Calculated properties

## otherwise H-covered Si(001)-2×1, reaction SnH3* → SnH* + H2(g) (elimination from an adsorbed fragment; the group's H leaves with one of its own H atoms) at the two atoms of one dimer (Ge-SnH3 and Ge-H), 2.36 nm² cell
RPBE//r2SCAN+rVV10 results
remark: not checked against measurements; the surface rearranged as it relaxed
reaction energy (to the separated products): 0.50 eV
reaction energy (to the adsorbed products, before desorption): 0.52 eV
desorption energy of the gaseous product: -0.02 eV

## a-SiO2 (4.1 OH/nm²), reaction O-H* + AlMe2(OiPr) → O-AlMe2* + iPrOH (AlMe2(OiPr) = isopropoxodimethylaluminium) at a full inhibitor layer of (dimethylamino)trimethylsilane (bound by SiMe3(NMe2) + H* → SiC3H9* + C2H7N; 2.8 per nm²), less one molecule per cell,, supercell area of 1.45 nm²
ωB97M-V//r2SCAN+rVV10 results
remark: not checked against measurements; from a constrained structure, not a true saddle; one patch of a glass that a learned potential made; the slab has a lower form; the true top may be higher
transition-state energy (relative to the separated reactants): -0.86 eV
activation barrier (from the adsorbed state): 0.29 eV

## gas-phase reaction Ru(C2H4)(CO)4 → Ru(CO)4 + C2H4
a collision-limit estimate on CCSD(T)//PBE0-D3(BJ) results
remark: not checked against measurements
log10 of an upper bound on the high-pressure rate constant in s⁻¹ (200 °C): 5.0
log10 of an upper bound on the high-pressure rate constant in s⁻¹ (300 °C): 7.4
log10 of an upper bound on the high-pressure rate constant in s⁻¹ (400 °C): 9.0

## WSi2 (tungsten disilicide) (space group I4/mmm, No. 139), Na diffusion via vacancies, substitutional on the Si site, paired with V_Si
optB86b-vdW on r2SCAN geometries results
remark: the same calculation in r2SCAN missed its lab check; may not be converged with the cell's size
activation energy of diffusion at a fixed vacancy concentration: 0.92 eV

## the Σ65 (740)[001] symmetric tilt grain boundary in fcc Cu
r2SCAN results
remark: not checked against measurements
work of separation: 2.89 J/m²

## one F atom replacing one O atom in a-InGaZnO4 at a reduced density of 5.24 g/cm³, at an O position whose bonds measured 1.86 and 1.89 Å to Zn and 2.05 Å to In before the defect was introduced
DD-PBE0 results
remark: a learned potential made the glass; not checked against measurements; one site in one model; includes a lasting rearrangement of the glass
transition level below conduction band (+1/-1): -0.16 eV

## aqueous [Bi(NH3)2(H2O)6]³⁺, dodecahedral, singlet
B3LYP-D4/C-PCM with no outer waters results
highest harmonic wavenumber: 3829 cm-1

## gaseous Co(SiCl3)(CO), name: carbonyl(trichlorosilyl)cobalt
PBE0-D3(BJ)//ωB97X-D3(BJ) results
remark: not checked against measurements
vertical ionization energy: 9.03 eV
adiabatic ionization energy (the cation is rearranged): 7.57 eV
vertical electron affinity: 1.61 eV
adiabatic electron affinity: 2.07 eV
anion vertical detachment energy: 2.37 eV